Calculated properties

| crystal | space group | system | method | remark | result |
|---|---|---|---|---|---|
| LaAlFe2O6 | R32 | - | MACE-MPA-0 (machine-learned potential) | - | highest Gamma-point phonon wavenumber of the calculated cell 614.3 cm-1 |
| RuCo5 | P2/m | - | PBE | - | electronic DOS in a window of about ±0.2 eV centered on the Fermi energy 1.301 states/eV per atom; spin polarisation in the vicinity of the Fermi level -51.81 %; max. atomic spin moment ms 1.865 μ_B |
| ScTaO4 | I-4m2 | (100) surface, 3.9 Å film | LAK | doubtful: it includes the strain energy of another functional's geometry | E_surf 0.85 J/m^2 |
| MgP2TiS6 | C2 | sheet, 1 layer | r2SCAN | not the ground state; doubtful: it includes the strain energy of another functional's geometry | enthalpy of formation -0.86 eV atom⁻¹ |
| ordered Ta0.5Nb0.5Te2 | P-6m2 | - | LDA | doubtful | electronic DOS in a window of about ±0.4 eV centered on the Fermi energy 0.780 states/eV per atom |
| TaWMo2Se8 | Pmm2 | - | GFN1-xTB (tight binding) | - | electronic DOS in a window of about ±0.4 eV centered on the Fermi energy 0.304 states/eV per atom |
| W2MoSi6(0 0 1) slab | C222 | 19.8 Å thin film | SevenNet-l3i5 (machine-learned potential) | - | E_surf 1.36 J/m^2 |
| NiAs-type CrSb | P63/mmc | (10-10) surface, 13.7 Å film | PBEsol | - | WF 4.83 eV |
| YbMg2SbBi | P3m1 | - | PBE | - | elastic constant C33 65.11 GPa; elastic constant C44 27.43 GPa; Poisson's ratio (Voigt–Reuss–Hill average) 0.227 |
| stannite Cu2CdSnS4 | - | neutral Cd-site vacancy, supercell size: 32 atoms | r2SCAN | doubtful: the moment doesn't fit the electron count, so bands are partly filled on this k-mesh | net spin magnetic moment per cell 0.888 μ_B; max. atomic spin moment ms 0.056 μ_B |
| gamma-TiAl | P4/mmm | (110) surface, 11.9 Å film | PBE | - | electronic DOS in a window of about ±0.2 eV centered on the Fermi energy 0.912 states/eV per atom |
| LaGa2 | Imma | (001) surface, 4.2 Å film | r²SCAN+D3(BJ) | doubtful: it includes the strain energy of another functional's geometry | E_surf 1.32 J/m^2 |